Simulation summary

Within DD-RSH-CAM, K on Be's site in wurtzite BeO (space group P63mc) is found to have a d_NN(K–O) at q = +2 of 2.11 angstrom, an off-center displacement of K (charge state +2) of 0.17 angstrom, a d_NN(K–O) at q = +1 of 2.10 angstrom, an off-center displacement of K (charge state +1) of 0.17 angstrom, a d_NN(K–O) at q = 0 of 2.07 angstrom and an off-center displacement of K (charge state 0) of 0.18 angstrom.